{"formula": "Cd3MgZn2O6(10-10)", "sg": "P31m", "case": "10.1 Å film", "xc": "r2SCAN", "ionization potential [eV]": 5.94}
{"formula": "lanthanum yttrium oxide (LaYO3)", "sg": "P3m1", "case": "(11-20) surface plane, 3.8 Å film", "xc": "PBEsol", "ionization potential [eV]": 4.44}
{"formula": "Si2GeSn(11-20)", "sg": "P3m1", "case": "6.1 Å film, hydrogen-capped", "xc": "PBEsol", "ionization potential [eV]": 5.06}
{"formula": "alpha-cristobalite silicon dioxide(001)", "case": "5.3 Å film", "xc": "PBEsol", "ionization potential [eV]": 7.69, "experimental value": "SiO2 (amorphous): ionisation energy = 9.4 eV"}
{"formula": "CdSnPSb(11-20)", "sg": "R3m", "case": "6.6 Å film", "xc": "PBE", "ionization potential [eV]": 4.92}
{"formula": "Si3GeSn2(100)", "sg": "Imm2", "case": "4.2 Å film, hydrogen-capped", "xc": "HSE06", "ionization potential [eV]": 5.25}
{"formula": "rubidium hexafluoroarsenate (RbAsF6)", "sg": "R-3", "case": "(11-20) surface plane, 11.4 Å film", "xc": "PBEsol+D3(BJ)", "ionization potential [eV]": 9.36}
{"formula": "InAlO3(11-20)", "sg": "R3c", "case": "10.4 Å film", "xc": "HSE06", "ionization potential [eV]": 7.58}
{"formula": "alane (AlH3)", "sg": "R-3c", "case": "(11-20) surface plane, 8.8 Å film", "xc": "r2SCAN", "ionization potential [eV]": 6.87}
{"formula": "tin(IV) sulfide (SnS2)", "sg": "I-42d", "case": "(110) surface plane, 6.1 Å film", "xc": "HSE06@PBE", "ionization potential [eV]": 7.13, "experimental value": "SnS2 (P-3m1): ionisation energy = 6.44 eV (single crystal, 300 K, slight surface contamination, possible band bending, XPS)"}
{"formula": "Li2TaNbO6", "sg": "Amm2", "case": "(010) surface, 13.1 Å film", "xc": "PBEsol", "ionization potential [eV]": 7.69}
{"formula": "hafnium orthosilicate (HfSiO4)", "sg": "I41/amd", "case": "(110) surface plane, 11.6 Å film", "xc": "PBE", "ionization potential [eV]": 7.89}
{"formula": "Mg2STe(11-20)", "sg": "P3m1", "case": "4.3 Å film", "xc": "PBEsol", "ionization potential [eV]": 5.78}
{"formula": "lutetium niobate (LuNbO4)", "sg": "I41/amd", "case": "(110) surface plane, 7.6 Å film", "xc": "r2SCAN", "ionization potential [eV]": 7.73}
{"formula": "Zn5S4Se(010)", "sg": "Cm", "case": "7.7 Å film", "xc": "PBEsol", "ionization potential [eV]": 5.97}
{"formula": "SnGeO4(001)", "sg": "I41/a", "case": "5.5 Å film", "xc": "PBE", "ionization potential [eV]": 7.73}
{"formula": "MgZnO2(100)", "sg": "Pmn21", "case": "8.2 Å film", "xc": "PW91", "ionization potential [eV]": 5.68}
{"formula": "GeSi5", "sg": "Imm2", "case": "(010) surface, 11.6 Å film, hydrogen-capped", "xc": "PBE", "ionization potential [eV]": 4.58}
{"formula": "indium(I) iodide (InI)", "case": "(010) thin film, about 12 Å thick, with Na for the outermost In", "xc": "PBEsol", "ionization potential [eV]": 4.11}
{"formula": "BaAgBi(11-20)", "sg": "P63/mmc", "case": "9.8 Å film", "xc": "r2SCAN+D3(BJ)", "ionization potential [eV]": 3.59}
{"formula": "thortveitite-type Mg2As2O7", "sg": "C2/m", "case": "(110) surface, 5.2 Å film", "xc": "r2SCAN", "ionization potential [eV]": 8.02}
{"formula": "MgAgAs-type YAuPb(110)", "case": "4.8 Å film", "xc": "PBEsol", "ionization potential [eV]": 3.88}
{"formula": "θ-Al2O3", "sg": "C2/m", "case": "(100) surface, 5.8 Å film", "xc": "PBE0@PBE", "ionization potential [eV]": 8.76}
{"formula": "LGSe (LiGaSe2)", "case": "(11-20) thin film, about 8 Å thick (on the ordered crystal's own axes)", "xc": "PBE", "ionization potential [eV]": 5.75}